[r2SCAN+rVV10] single cobalt adatom on suspended monolayer HfS2 (1T polytype) without defects, where it lands: Bader charge on the Co atom = 0.42 e, m_Hirshfeld(Co) = 1.35 μ_B, total magnetization = 1 μ_B, nearest-neighbor Co–S distance = 2.18 Å, nearest-neighbor Co–Hf distance = 2.81 Å
[r2SCAN meta-GGA] Ti2AlC (P63/mmc), Co substituting for Al: Bader charge on Co = -1.07 e, Co site moment, m(Co) = 1.83 μ_B, trace of the relaxation volume tensor = -2.9 Å^3, shortest Co-Ti interatomic distance = 2.83 Å, shortest Co-Al interatomic distance = 2.92 Å
[r2SCAN meta-GGA] diniobium nitride (P-31m), interstitial Co diffusion: net atomic charge of Co from Bader analysis, lowest-energy state = -1.03 e, m_Co, lowest-energy state = 0.0 μ_B, relaxation volume in the lowest-energy state = 10.2 Å^3, shortest Co-Nb distance in the lowest-energy state = 2.30 Å, shortest Co-N distance in the lowest-energy state = 2.58 Å
[r2SCAN meta-GGA] Ta4N5 (I4/m), Co substituting for N, the lowest of the inequivalent sites: Bader charge on Co = -0.41 e, Co site moment, m(Co) = 0.0 μ_B, trace of the relaxation volume tensor = 2.7 Å^3, shortest Co-N interatomic distance = 2.32 Å, shortest Co-Ta interatomic distance = 2.45 Å
[r2SCAN on r2SCAN+rVV10 geometries] bare Co(0001), surface Co atom (bonded to 9 Co, and to N of the adsorbate; 0.1 Å above the adsorbate-free surface's top heavy atom) beside intact adsorbed aniline, coverage 1.19 per nm²: ground-state Bader charge of Co = 0.14 e, atoms-in-molecules (AIM) charge on Co with the core vacancy present and its charge counted = 0.02 e, local spin moment ms(Co) in the ground state = 1.83 μ_B, μ_spin(Co) with the core hole = 0.52 μ_B
[r2SCAN meta-GGA] TaB2 (P6/mmm), Co migration by the vacancy mechanism, on Ta's site, paired with a vacancy of Ta: Bader charge on Co at the saddle point = 0.06 e, Co magnetic moment at the saddle point = 0.0 μ_B, transition-state relaxation volume = 0.0 Å^3, d_min(Co-B) at the TS = 2.02 Å, d_min(Co-Ta) at the TS = 2.55 Å
[r2SCAN on r2SCAN+rVV10 geometries] pristine C54 TiSi2(001), Co atom (in C5H5Co; bonded to 5 C, and to 2 Si and 2 Ti of the surface) of reacted CoCp(CO)2 (split into C5H5Co (on Si and Ti), CO (on Ti) and CO (on Si and Ti)), coverage 0.64 per nm² (remark: the thin slab distorts; the surface is metastable, as it has a lower form; other products may be lower): ground-state Bader charge of Co = -0.38 e, atoms-in-molecules (AIM) charge on Co with the core vacancy present and its charge counted = -0.31 e, number of electrons gained by the adsorbate on core-hole formation from Bader analysis, which overestimates the charge transfer = 0.92
[r2SCAN on r2SCAN+rVV10 geometries] bare α-Al2O3(0001), Co atom (bonded to 7 C) of intact adsorbed CoCp(CO)2, coverage 0.73 per nm²: ground-state Bader charge of Co = 0.63 e
[r2SCAN on r2SCAN+rVV10 geometries] hydroxylated monoclinic HfO2(-111) surface (2.3 terminal OH/nm², 2.3 bridging OH/nm²), Co atom (bonded to 7 C, and to Hf of the surface) of intact adsorbed CoCp(CO)2, coverage 0.76 per nm² (remark: a bond of the surface opens): ground-state Bader charge of Co = 0.47 e, atoms-in-molecules (AIM) charge on Co with the core vacancy present and its charge counted = 0.38 e, number of electrons gained by the adsorbate on core-hole formation from Bader analysis, which overestimates the charge transfer = 0.28
[r2SCAN+rVV10] one Co atom on free-standing monolayer h-BN with a 21.8° tilt boundary of pentagons and heptagons, with B-B bonds, where it lands from above: Bader charge on the Co atom = 0.20 e, m_Hirshfeld(Co) = 2.55 μ_B, total magnetization = 3 μ_B, nearest-neighbor Co–B distance = 2.03 Å
[r2SCAN meta-GGA] TiTaN2 (I41/amd), Co substituting for Ti, an ordered alloy: Bader charge on Co = 0.91 e, Co site moment, m(Co) = 1.93 μ_B, trace of the relaxation volume tensor = 0.6 Å^3, shortest Co-N interatomic distance = 2.17 Å
[r2SCAN meta-GGA] titanium silicon carbide (P63/mmc), interstitial Co diffusion: net atomic charge of Co from Bader analysis, lowest-energy state = -1.01 e, m_Co, lowest-energy state = 0.85 μ_B, relaxation volume in the lowest-energy state = 8.2 Å^3, shortest Co-Si distance in the lowest-energy state = 2.17 Å, shortest Co-Ti distance in the lowest-energy state = 2.46 Å
[r2SCAN on r2SCAN+rVV10 geometries] pristine CoSi2(111) terminated by a complete Si–Co–Si triple layer, surface Co atom (bonded to H and 7 Si; 0.6 Å below the adsorbate-free surface's top heavy atom) beside reacted SiH2(NEt2)2 (split into C8H21N2Si (on Co and Si) and H (on Co)), coverage 0.91 per nm² (remark: other products may be lower): ground-state Bader charge of Co = -0.94 e, atoms-in-molecules (AIM) charge on Co with the core vacancy present and its charge counted = -0.70 e
[r2SCAN meta-GGA] copper (Fm-3m), Co substituting for Cu at the (111) coherent twin boundary (remark: an electronic state is unsure): net atomic charge of Co from Bader analysis, site nearest the fault plane = 0.18 e, nearest-neighbor distance of Co on the site nearest the fault plane = 2.522 Å, Bader charge on Co in the bulk-like region far from the fault = 0.19 e, shortest interatomic distance to Co at a site far from the fault = 2.531 Å, relaxation volume at a bulk-like site far from the fault plane = 0.5 Å^3
[r2SCAN meta-GGA] molybdenum phosphide (P-6m2), interstitial Co diffusion: Bader charge on Co at the saddle point = -0.05 e, Co magnetic moment at the saddle point = 0.0 μ_B, transition-state relaxation volume = 13.3 Å^3, d_min(Co-Mo) at the TS = 2.20 Å, d_min(Co-P) at the TS = 2.40 Å
[r2SCAN on r2SCAN+rVV10 geometries] Si(100)-(2×1), with one H on each dimer atom, Co atom (in C3CoNO4; bonded to 3 C and N) of reacted Co(CO)3(NO) (inserted into a surface Si-Si bond), coverage 0.85 per nm² (remark: other products may be lower): ground-state Bader charge of Co = 0.68 e
[r2SCAN+rVV10] single Co atom on freestanding monolayer 1H-WSe2 with one W and its six coordinating Se atoms removed, where it lands: Bader charge on the Co atom = 0.10 e, m_Hirshfeld(Co) = 2.23 μ_B, total magnetization = 1 μ_B, nearest-neighbor Co–W distance = 2.56 Å
[r2SCAN+rVV10] Co (single atom) / free-standing pristine 1L 1H-MoTe2, where it lands: Bader charge on the Co atom = 0.12 e, m_Hirshfeld(Co) = 1.28 μ_B, total magnetization = 1 μ_B, nearest-neighbor Co–Te distance = 2.36 Å, nearest-neighbor Co–Mo distance = 2.64 Å
[r2SCAN meta-GGA] Ti2AlN (P63/mmc), vacancy-assisted Co migration, on Al's site, paired with a vacancy of Al: net atomic charge of Co from Bader analysis, lowest-energy state = -1.30 e, m_Co, lowest-energy state = 1.75 μ_B, relaxation volume in the lowest-energy state = -2.9 Å^3, shortest Co-Ti distance in the lowest-energy state = 2.75 Å, shortest Co-Al distance in the lowest-energy state = 2.82 Å
[r2SCAN meta-GGA] niobium diboride (P6/mmm), vacancy-assisted Co migration, on Nb's site, paired with a vacancy of Nb: Bader charge on Co at the saddle point = 0.11 e, Co magnetic moment at the saddle point = 0.0 μ_B, transition-state relaxation volume = -1.2 Å^3, d_min(Co-B) at the TS = 2.03 Å, d_min(Co-Nb) at the TS = 2.59 Å
[r2SCAN meta-GGA] titanium carbide (Fm-3m), interstitial Co diffusion: Bader charge on Co at the saddle point = 0.12 e, Co magnetic moment at the saddle point = 0.0 μ_B, transition-state relaxation volume = 16.4 Å^3, d_min(Co-C) at the TS = 1.78 Å, d_min(Co-Ti) at the TS = 1.87 Å
[r2SCAN meta-GGA] TiAlN2 (I41/amd), Co migration by the interstitial mechanism, an ordered alloy: Bader charge on Co at the saddle point = -0.15 e, Co magnetic moment at the saddle point = 0.0 μ_B, transition-state relaxation volume = 18.1 Å^3, d_min(Co-N) at the TS = 1.74 Å, d_min(Co-Ti) at the TS = 1.90 Å, d_min(Co-Al) at the TS = 2.04 Å
[r2SCAN meta-GGA] dimolybdenum nitride (I41/amd), Co substituting for Mo: Bader charge on Co = 0.36 e, Co site moment, m(Co) = 1.63 μ_B, trace of the relaxation volume tensor = -1.9 Å^3, shortest Co-N interatomic distance = 2.10 Å
[r2SCAN meta-GGA] RuTi (Pm-3m), vacancy-assisted Co migration, on Ti's site, paired with a vacancy of Ti: net atomic charge of Co from Bader analysis, lowest-energy state = 0.15 e, m_Co, lowest-energy state = 2.18 μ_B, relaxation volume in the lowest-energy state = -9.6 Å^3, shortest Co-Ru distance in the lowest-energy state = 2.65 Å, shortest Co-Ti distance in the lowest-energy state = 2.96 Å